DFT results

Compound, Space group, System, Theory, Result
Sb4Se3S3, P21/m, (103) surface, the study of adsorption in HSE06 (starting from r²SCAN+rVV10's structures), E_ads of CO (HSE06) -0.01 eV
Ga3AlP4, P-43m, (100) surface, the study of adsorption in HSE06 (starting from r²SCAN's structures), E_ads of CO (HSE06) -0.08 eV
orthorhombic bismuth metasilicate, Cmc21, (310)-oriented surface, the study of adsorption in HSE06 (starting from r²SCAN's structures), E_ads of CO (HSE06) -0.14 eV
ordered Ba0.5Sr0.5TiO3, I4mm, (100)-oriented surface, the study of adsorption in HSE06 (starting from r²SCAN's structures), E_ads of CO (HSE06) -0.29 eV
MnPd5S, P4/mmm, (001)-oriented surface, the study of adsorption in HSE06 (starting from r²SCAN+rVV10's structures), E_ads of CO (HSE06) -1.40 eV
delafossite LuAgO2, R-3m, (01-12)-oriented surface, the study of adsorption in HSE06 (starting from r²SCAN's structures), E_ads of CO (HSE06) -0.26 eV
GdFeO3-type YVO3, -, (121)-oriented surface, the study of adsorption in HSE06 (starting from r²SCAN's structures), E_ads of CO (HSE06) -0.61 eV; E_ads of H2O (HSE06) -1.06 eV; HSE06 adsorption energy difference (CO minus H2O) 0.45 eV
Ti3Nb2MoB4, Amm2, (122)-oriented surface, the study of adsorption in HSE06 (starting from r²SCAN's structures), E_ads of CO (HSE06) -2.898 eV
zinc-blende GaAs, F-43m, (110) surface, the study of adsorption in HSE06 (starting from r²SCAN's structures), E_ads of CO (HSE06) -0.23 eV
delafossite silver indium oxide, R-3m, (01-12)-oriented surface, the study of adsorption in HSE06 (starting from r²SCAN's structures), E_ads of CO (HSE06) -0.16 eV
TiNb3O6, R-3, (10-11)-oriented surface, the study of adsorption in HSE06 (starting from r²SCAN's structures), E_ads of CO (HSE06) -0.51 eV; E_ads of H2O (HSE06) -1.08 eV; HSE06 adsorption energy difference (CO minus H2O) 0.57 eV
Cs6GaSb3, P21/m, (10-1)-oriented surface, the study of adsorption in HSE06 (starting from r²SCAN's structures), E_ads of CO (HSE06) -0.14 eV